* Lu2NO (R-3m): HSE06 (remark: doubtful: it includes the strain energy of another functional's geometry) E_form -2.4 eV/atom
* HfMo6P4 (P-6m2): r2SCAN E_form -0.6 eV/atom
* Ga2AlB2As5 (Cm), Cm order with 50% unlike pairs: r2SCAN E_form -0.2 eV/atom
* NpTe (neptunium monotelluride) (Pm-3m): PBEsol E_form -0.3 eV/atom
* hexagonal InGaO3: MACE-MPA-0 (machine-learned potential) E_form -1.9 eV/atom
* HfZrCN (P4mm): SCAN E_form -1.6 eV/atom
* MnPtGa2 (P4/mmm): MS2 (remark: not the ground state) E_form -0.4 eV/atom
* Rb4TiVF10 (C2/m): PBEsol E_form -3.0 eV/atom
* HfZr6In (Cmmm), Cmmm site ordering: HSE06 (remark: doubtful: it includes the strain energy of another functional's geometry) E_form -0.1 eV/atom
* Pt3NiZn (Cmcm), FM: optPBE-vdW (remark: doubtful: it includes the strain energy of another functional's geometry) E_form -0.3 eV/atom
* LiNaAl2Se4 (I-42m): PET-MAD-S 1.6 (machine-learned potential) E_form -1.2 eV/atom
* La2GaAl2Sb (P-6m2): r2SCAN E_form -0.7 eV/atom
* Cd4SSe2Te (I-42m): PET-MAD-S 1.6 (machine-learned potential) E_form -0.7 eV/atom
* Hf5ZrSe3 (R3): HSE06 E_form -0.9 eV/atom
* Ta2Re4Mo (C2/m): HSE06 E_form -0.2 eV/atom
* Sc4RhAu2Ga (R-3m): AM05 (remark: doubtful: it includes the strain energy of another functional's geometry) E_form -0.8 eV/atom